hybrid DFT (HSE06) run on Th2HfPt3Sn3 (Imm2, orthorhombic) finished: calculated band gap = 1.03 eV
DFT (r2SCAN) run on Ba2Co2O5 (I4/mmm, tetragonal) finished: volume = 13.8 Å³/atom
DFT (r2SCAN) run on Cs5Rb2Ni2F11 (I4/mmm, tetragonal) finished: net moment = 0.00 μB/atom
DFT (r2SCAN) run on ordered Ba0.5Ca0.5TcO3 (P-62c, hexagonal) finished: density = 5.94 g/cm³, energy above competing phases = 112 meV/atom, cohesive energy = 5.68 eV/atom
DFT (PBE) run on LaReN2 (I-42d) finished: energy of formation = -0.40 eV/atom
r²SCAN+rVV10 run on Ba2SrSnSe4 (R-3m, rhombohedral) finished: net moment = 0.00 μB/atom
DFT (r2SCAN) run on Mn2SnBi2 (Ibam, orthorhombic) finished: largest atomic moment = 4.00 μB, magnetisation = 0.70 T, size of the spin polarisation at Fermi level = 26 %, lead of parallel spins over the best other order = 46.8 meV per magnetic atom
r²SCAN+U run on NaMnO2 (P4/mmm, tetragonal) finished: density = 4.02 g/cm³, energy above competing phases = 251 meV/atom; vs expt.: NaMnO2 (β, Pmmn): density = 4.2 g/cm³
DFT (r2SCAN) run on K5Mo3Re8O31 (Amm2) (remark: the magnetic order is undecided) finished: largest atomic moment = 0.26 μB, magnetisation = 0.02 T, size of the spin polarisation at Fermi level = 15 %
r²SCAN with independent particles and HSE06's gap run on NaTl2LuF6 (C2/m), gap: HSE06, wavelength: 589, thickness: 500 finished: electronic permittivity by independent particles = 2.93
r²SCAN+rVV10 run on LaCrSe3 (Pnma, orthorhombic) finished: energy of formation = -1.62 eV/atom
DFT (r2SCAN) run on V5C4 (I4/m, tetragonal) finished: density = 5.70 g/cm³, energy above competing phases = 35 meV/atom, cohesive energy = 6.60 eV/atom, states at Fermi level = 0.54 per eV per atom
DFT (r2SCAN) run on TlLaOSe (P21/m) finished: energy of formation = -2.15 eV/atom
DFT (r2SCAN) run on Li3VH6 (R-3, rhombohedral) finished: volume = 9.1 Å³/atom
r²SCAN+U run on CrV3O6 (R3, rhombohedral) finished: energy of formation = -2.47 eV/atom
DFT (r2SCAN) run on NbBi2 (C2/m, monoclinic) finished: energy of formation = 0.04 eV/atom